Simulation summary

With HSE06 ΔSCF on r2SCAN geometries, we obtain for a Ga atom (neighbours O at 1.89, 1.95, 1.95, 1.99 and 2.02 Å; nearest metal Ga at 2.92 Å; 1.82 Å from the defect) at an O vacancy (charge +2; the missing O was bonded to 3 Ga; nearest metals Ga at 1.8 Å, Ga at 1.9 Å, Ga at 2.6 Å, Ga at 3.2 Å and Ga at 3.3 Å) in amorphous Ga-Zn oxide (Ga:Zn = 5:1) (remark: not checked against measurements; a learned potential made the glass; includes a lasting rearrangement of the glass; without the cell's charged background, about 0.2 eV higher per unit of positive charge) a core-level Ga 2p binding-energy shift (relative to its element's mean in the defect-free film) of 0.40 eV.

With rev-vdW-DF2, we obtain for the reaction CoCp(CO)2(g) + 1/2 CH3CH2OH(g) → Co(s) + CpH(g) + 1/2 CH3CHO(g) + 2 CO(g) (remark: this method missed its lab check, putting depositions too far uphill) an electronic reaction energy of 2.19 eV, a reaction free energy with each gas at 1 bar (200 °C) of 0.58 eV, a reaction free energy with each gas at 1 bar (300 °C) of 0.28 eV and a reaction free energy with each gas at 1 bar (400 °C) of -0.01 eV.

With rev-vdW-DF2, we obtain for atomic Cl adsorbed on Si-terminated Mo3Si(110) precovered with 5.9 I per nm² (1.35 nm² cell) a shortest bond from adsorbate Cl to surface Si of 2.15 Å.

Calculations on the (Al(Si) + P(Si)) complex in zircon-type HfSiO4 (most stable geometry for each charge state) with DFT-HSE06 (remark: the supercell may bias an open shell's anisotropy; not checked against measurements) yield a transition level above the valence band top at a hydrostatic volume change of -1.5% (+1/0) of 0.407 eV, a transition level above the valence band top at a hydrostatic volume change of +1.5% (+1/0) of 0.434 eV, a transition level above the valence band top at -2% biaxial strain in the (001) plane (+1/0) of 0.382 eV, a transition level above the valence band top at +2% biaxial strain in the (001) plane (+1/0) of 0.444 eV, a transition level above the valence band top at -1% strain under uniaxial stress along [100] in the most favourable orientation (+1/0) of 0.446 eV and a transition level above the valence band top at +1% strain under uniaxial stress along [100] in the most favourable orientation (+1/0) of 0.463 eV.

With G0W0@ωB97X-D3(BJ)//ωB97X-D3(BJ), we obtain for gaseous SiH2Cl2 (name: dichlorosilane (DCS)) a binding energy of occupied level 7 (counted from the highest, with levels of like energy grouped) of 18.6 eV.

With HSE06 on r2SCAN geometries, we obtain for cubic BN (F-43m) with a 1.56% Sn fraction on the B sublattice (1.3×10²¹ cm⁻³) (neutral dopants in a periodic supercell, undoped r2SCAN lattice parameters, without SOC) (remark: not checked against measurements) a Fermi level above the conduction band edge (undoped host with as many electrons in rigid bands) of 0.494 eV and a density of states at the Fermi level (undoped host with as many electrons in rigid bands) of 4.2e+21 per eV per cm³.

With HSE06-D3(BJ)//r2SCAN+rVV10 with a CCSD(T) cluster correction, we obtain for the etch step (*Ge)GeH(OH)2 → *GeH + Ge(OH)2(g) (Ge(OH)2 leaving) on Ge(111), with one H on each top Ge atom (1.25 nm² cell) (remark: r2SCAN+rVV10 missed its lab check on barriers) an activation barrier of 2.09 eV and a reverse barrier (from the adsorbed products) of 1.42 eV.

With r2SCAN+rVV10, we obtain for nitrogen diffusing through bulk iridium (remark: the same calculation in r2SCAN missed its lab check) an activation energy including any defect formation of 2.28 eV.

With PBEsol ΔSCF on r2SCAN+rVV10 geometries, we obtain for an O atom (in C10H14IrO4; bonded to C and Ir; one of 3 alike) of the adsorbed product of the step O-H* + Ir(acac)3 → O-Ir(acac)2* + Hacac on hydroxylated monoclinic HfO2(-111), with 2.3 terminal OH and 2.3 bridging OH per nm² (coverage 0.76 per nm²) (remark: its lab check passed, but had no case like this; the product may have lower forms) a core-level O 1s binding energy (from the vacuum level of the adsorbate-free surface, calibrated to one measured line) of 537.32 eV and a core-level O 1s binding-energy shift (relative to the substrate's own line) of 1.97 eV.

With DFT-HSE06, we obtain for a Si dangling bond (backed by two Si and one O) with added O near the interface of Al2O3 on Si(001) (0.6 Å from the bottom Al2O3/Si(001) interface (interface 2), on the Si side) (remark: one site in one model; the site was built around H, so may be tight; a lower structure may be missing; the passivant also bonds to other atoms; not checked against measurements) a passivation reaction energy (negative if exothermic) exchanging atoms with O2 molecules (Fermi level at mid-gap of Si) of -4.81 eV and a passivation reaction energy (negative if exothermic) from H2O, releasing H2 (Fermi level at mid-gap of Si) of -2.20 eV.

Calculations on [Ru(CH2N5)2(H2O)4] dissolved in water (octahedral, singlet, ligand bound by 2 ring N; ligand, in any protonation state: 5-aminotetrazolate) with B3LYP-D4/C-PCM with no outer waters yield a O-H bond length of the most positive H of 0.972 Å, a zero-point energy of 552.1 kJ/mol and a coordination number of Ru of 6.

Calculations on Fe substituting for In at the In core of a 30° Shockley partial in InP in F-43m (Burgers vector 1/6⟨112⟩, line along ⟨110⟩, glide plane (111), core structure: glide set, with its core atoms paired along the line, one defect per 16.7 Å of line) with HSE06 on r2SCAN geometries (remark: the same calculation in r2SCAN missed its lab check in Si; includes the potential of a charged line, which depends on the cell) yield a binding energy to the dislocation (positive if they attract, Fermi level 65% of the way up the gap, charge +1 at the core and -1 in the bulk) of 0.70 eV and a binding energy to the dislocation (positive if they attract, charge -1) of -0.08 eV.

With LC-ωPBE-D3(BJ)/SMD//B3LYP-D4, we obtain for the Si(CH3)2-O Si-O bond of the ring Si(CH3)2O(SiH2O) (a low-k organosilicate cluster model) cleaved by HF in water (plus 3 explicit H2O, etchant conc. 1 M, proceeding associatively) (remark: this method missed its lab check) a Gibbs energy of the reactant complex relative to the separated reactants (25 °C) of 25.1 kJ/mol and a Gibbs energy of the product complex relative to the separated reactants (25 °C) of -87.4 kJ/mol.

Calculations on the dissociation of adsorbed SiHCl3 into adsorbed SiHCl2 and Cl on CH2CHCH2-precovered Ni/Si-terminated NiSi(111) (1.7 CH2CHCH2/nm²) (periodic surface cell of 1.16 square nanometres) with harmonic transition-state theory on r2SCAN+rVV10//rev-vdW-DF2 (remark: the same calculation in rev-vdW-DF2 missed its lab check on clean surfaces' barriers; any barrier to entering the layer is left out; the saddle is mainly another motion than the bond's breaking) yield a log10 of the reaction probability per collision from the gas (300 °C, if the layer doesn't block it) of -1.8.

Calculations on the (Zn(Si) + O(i)) complex in diamond cubic Si (total magnetic moment 1 μB for q = -1 and 0 μB for q = -2) with DFT-HSE06 (remark: the pair isn't bound at some charges) yield a mass-weighted displacement ΔQ between the charge states (-1/-2) of 4.38 amu^½ Å and a largest displacement of an atom between the charge states (-1/-2) of 0.85 Å.

Calculations on C on N's site in beta-Si3N4 in P63/m (2c (on the threefold axis) N site, charge +1, C relaxed off the site, no free-carrier scattering, 1e20 defects/cm³, averaged over directions) with HSE06 (partly with r2SCAN force constants) + T-matrix and Boltzmann transport (remark: the same calculation in r2SCAN missed its lab check on dopants that give free carriers; the defect's scattering is probably a little low; this method makes the pure crystal's conductivity far too high) yield an added thermal resistivity at 300 K of 2.3 m K/kW.

Calculations on an intermediate in the gas-phase oxidative addition of GeH4 to RhCl(CO)2 to give RhH(GeH3)Cl(CO)2 (singlet state, old and new bonds both present) with PBE0-D3(BJ)//ωB97X-D3(BJ) (remark: not checked against measurements) yield an enthalpy at 298 K relative to the separated reactants of -73.1 kJ/mol.

With PBE0-D3(BJ) on r2SCAN+rVV10 geometries, we obtain for one Kr atom in silicon (amorphous, hydrogenated, 10 at.% H, cell formula H12Si108) (energetically preferred site in one glass model, centered 2.32 Å from the nearest atom of the unperturbed network, closest approach Kr–H at 2.53 Å) (remark: not checked against measurements; a learned potential made the glass) a solution energy (from the free gas, negative if bound) of 0.08 eV.

Calculations on gaseous Ni(CO)2(thf) (name: dicarbonyl(tetrahydrofuran)nickel) with binary-encounter-Bethe (BEB) theory on G0W0 levels//ωB97X-D3(BJ) (remark: not checked against measurements) yield a peak total electron-impact ionization cross section of 23.5 Å² and an electron energy at the peak of the ionization cross section of 90 eV.

With HISS, we obtain for a near-interface O vacancy complexed with 2 H atoms at SiO2/GaN(1-100) (0.7 Å into the a-SiO2 from interface 1) (remark: one site in one model; includes a wider rearrangement of the stack; the same calculation in HSE06 missed its lab check) a transition level above valence band of GaN (+2/0) of 2.63 eV.

With DFT-HSE06, we obtain for the point defect Pt(Ga) in zincblende GaAs in F-43m (charge -2, spin 1/2, about Cs symmetry, nucleus: Ga with 4 As at 2.43 to 2.47 Å, 3.84 Å from the atom with the most spin, mean of 2 alike) a net spin on the atom (in its Voronoi cell) of 0.026 electrons, a net s spin on the atom (in its PAW sphere) of 0.008 electrons, a net p spin on the atom (in its PAW sphere) of 0.009 electrons and a net d spin on the atom (in its PAW sphere) of 0.005 electrons.

With r2SCAN+rVV10, we obtain for a polar o-phase (Pca21) Hf0.5Zr0.5O2 (111) layer between two grounded Pt (111) contacts (6 cation planes thick, ordered alloy, fcc Pt strained to fit the film, abrupt single-domain model, polarization counted from cubic fluorite, with W in place of all the outermost cations and 1 O added for each outermost cation at its top interface, polarized toward the top interface) (remark: not checked against measurements; an electrode reconstructed; the film became distorted at an interface) an out-of-plane zero-field polarization of the structure in the film's middle (counted from cubic fluorite) of 23.5 μC/cm², an electric displacement field in the film's middle of 22.0 μC/cm² and an out-of-plane strain in the film's middle (relative to the bulk at the same in-plane lattice) of 0.3 %.

Calculations on an O atom (bonded to 1 Ga and 2 Zn; 3.41 Å from the defect) at an O vacancy holding one H (charge +1; as H on metal; the missing O was bonded to 1 Ga and 3 Zn; nearest metals Ga at 1.7 Å, Zn at 2.2 Å, Zn at 2.3 Å, Zn at 2.6 Å and Zn at 3.4 Å) in amorphous Ga-Zn oxide (Ga:Zn = 1:2) with HSE06 on r2SCAN geometries (remark: such values missed their lab check; a learned potential made the glass) yield a quadrupole coupling C_Q of ¹⁷O of 4.95 MHz.

Calculations on rock salt GaN with Be on 12.5% of the cation sites and Sn on 12.5% of the cation sites (stress-free, one quasi-random Ga36Be6Sn6N48 cell) with HSE06 on r2SCAN+rVV10 geometries (remark: this method missed its lab check) yield a calculated band gap (counting any defect levels) of 2.34 eV.

Calculations on the initially clean α-MoO3(010) surface with 0.8 O atoms per nm² each replaced by 2 Cl (in-plane supercell area: 1.29 nm2) with r2SCAN+rVV10 (remark: a rebuilt layer, which a real surface needn't reach; the slab may be too thin) yield a number of broken back bonds in the cell of 1.

Calculations on the reaction Si-C + HBr → Si-Br + H-C of one molecule with one Si-C bond in a-SiC:H with 42 at.% H (modeled as Si40C44H60) (one 1.9 Å bond, chosen for its low-lying saddle point, between the attacked Si (bonded to 4 C) and the leaving C (bonded to 4 Si, at 84°, 104° and 136° to the bond)) with rev-vdW-DF2 on r2SCAN+rVV10 geometries (remark: not checked against measurements; the glass is a bond-switching model; the molecule is no longer intact at the start) yield an energy of the molecule beside the bond before it reacts (relative to the free gas and the empty glass) of -0.01 eV.

With DFT-PBEsol, we obtain for t-phase Hf0.5Zr0.5O2 (P42/nmc) doped with 6.25% Sc (cation-site basis) and 3.12% Cl (anion-site basis) (σ = 0, single SQS configuration, Hf15Zr15Sc2O62Cl2) (remark: not checked against measurements; the tetragonal cell is distorted, and is tetragonal only on average) a shortest edge of the pseudocubic cell of 5.104 Å, a middle edge of the pseudocubic cell of 5.122 Å and a longest edge of the pseudocubic cell of 5.214 Å.

Calculations on the aqueous-phase scission of the Si–Si bond in SiH3-SiH3 (a molecular model of silicon) by NH3 (3 extra explicit H2O, [etchant] = 1 M, direct, adduct-free alternative to the lowest pathway found) with ωB97M-V/C-PCM//B3LYP-D4 (remark: this method missed its lab check; rough, as a constrained structure stands in for a saddle) yield a Gibbs energy barrier at 25 °C (largest rise from the reactants or any minimum reached first) of 147.0 kJ/mol.

With rev-vdW-DF2//r2SCAN+rVV10, we obtain for the reaction Zn* + 2 F* + 2 Hacac(g) → Zn vacancy + Zn(acac)2(g) + 2 HF(g) at a top Zn atom (originally bonded to 5 F) on ZnF2(101) (1.32 nm² cell) (remark: r2SCAN+rVV10 missed its lab check on which materials etch) an overall reaction energy per atom removed of 2.20 eV.

Calculations on the intermediate for Ge-Si bond breaking in aqueous HF etching of SiGe (cluster model GeH2(SiH3)-SiH3) (1 further explicit water, etchant at 1 mol/L, direct path with no adduct; at this point: with the bond broken and a new group on the center) with B3LYP-D4/C-PCM yield a Ge-Si distance (bond to the leaving group) of 4.345 Å, a Ge-F distance (new bond) of 1.857 Å and an angle between the new bond and the bond to the leaving group of 75 degrees.

Calculations on nitrogen substituting for oxygen near the interface of amorphous SiO2 on amorphous InGaZnO4 (3.0 Å into the a-InGaZnO4 from interface 1) with TASK (remark: one site in one model; a metastable level in HSE06; the glass itself may hold the carrier; includes a wider rearrangement of the stack; its depth differs with its charge; the same calculation in HSE06 missed its lab check) yield a transition level above valence band of amorphous InGaZnO4 (+2/+1) of 0.44 eV.

With PBEsol on r2SCAN geometries, we obtain for Na at an Mo site in a-MoN (site-averaged) (remark: not checked against measurements; a learned potential made the glass; other atoms move most in some hops; some hops don't start from their lowest state; some hops end in hardly any well; only 2 sites gave a value; sites were chosen for an easy hop of the host's atom) a barrier to hop into a neighbouring Mo vacancy of 0.33 eV.